First-principles data

formula  space group  theory  high-frequency dielectric constant ε$_{∞}$ (r2SCAN)
trigonal SrPdTeO$_{6}$  P312  r2SCAN  4.36